DFT results

BaMo₂P₂ [Immm]; DFT-r2SCAN; average volume per atom 21 A^3/atom